Ac4Te5Se (P21/m) was studied in r²SCAN+rVV10, where its density equals 7.36 g/cm³, its energy above competing phases equals 25 meV/atom and its cohesive energy equals 5.03 eV/atom.

Li2PtP (P63/mmc) was studied in DFT (r2SCAN), where its density equals 6.75 g/cm³, its cohesive energy equals 3.87 eV/atom and its states at Fermi level equals 0.25 per eV per atom.

Ag3SCl (R3, no. 146) was studied in r²SCAN+rVV10, where its density equals 6.17 g/cm³, its energy above competing phases equals 34 meV/atom and its cohesive energy equals 3.09 eV/atom.

Ga2VTi5 (P-4m2, no. 115) was studied in DFT (PBEsol), where its density equals 5.86 g/cm³ and its states at Fermi level equals 1.52 per eV per atom.

Within DFT (r2SCAN), LiAgGaF6 (C2/c) is found to have a density of 4.70 g/cm³, an energy above competing phases of 19 meV/atom and a cohesive energy of 3.83 eV/atom.

Within DFT (r2SCAN), CsCu3Se2 (C2/m) is found to have a density of 6.15 g/cm³, an energy above competing phases of 29 meV/atom and a cohesive energy of 3.42 eV/atom.

Within DFT (r2SCAN), GdPtIn (Pnma) is found to have a density of 11.67 g/cm³, an energy above competing phases of 25 meV/atom, a cohesive energy of 5.09 eV/atom and a states at Fermi level of 0.45 per eV per atom.

Within r²SCAN+rVV10, In2Ca2S5 (P-3m1, no. 164) is found to have a density of 3.48 g/cm³, an energy above competing phases of 40 meV/atom and a cohesive energy of 4.28 eV/atom.

Sc2BrCl2 (C2/m, no. 12) was studied in DFT (r2SCAN), where its density equals 3.08 g/cm³, its energy above competing phases equals 39 meV/atom and its cohesive energy equals 4.26 eV/atom.

ReDyB2 (Pnma, no. 62) was studied in DFT (PBE), where its density equals 12.12 g/cm³, its energy above competing phases equals -11 meV/atom and its states at Fermi level equals 0.14 per eV per atom.

CaCl2F8 (P4/mcc, no. 124) was studied in DFT (r2SCAN), where its density equals 2.53 g/cm³, its energy above competing phases equals 44 meV/atom and its cohesive energy equals 2.67 eV/atom.

Mo2Zr2I5Cl9 (P1, no. 1) was studied in r²SCAN+U, where its density equals 3.43 g/cm³.

AlFeSrO4 (C2/m, no. 12) was studied in r²SCAN+U+rVV10, where its density equals 5.15 g/cm³ and its energy above competing phases equals 143 meV/atom.

Within DFT (PBE), TcRe2C (P-3m1, no. 164) is found to have a density of 16.13 g/cm³, an energy above competing phases of 27 meV/atom, a cohesive energy of 7.63 eV/atom and a states at Fermi level of 0.47 per eV per atom.

TlMn3O6 (Cm) was studied in r²SCAN+rVV10, where its density equals 5.49 g/cm³, its energy above competing phases equals 49 meV/atom and its cohesive energy equals 4.86 eV/atom.

Within DFT (PBE), B2 AuGd is found to have a density of 12.13 g/cm³, an energy above competing phases of 26 meV/atom, a cohesive energy of 4.21 eV/atom and a states at Fermi level of 0.73 per eV per atom.